Simulation summary

With vdW-DF-cx, we obtain for Cl₂O₂Pb₂Sr (C2/m, monoclinic) (remark: doubtful) a directionally averaged hole effective mass (harmonic mean) of 3.312 m₀.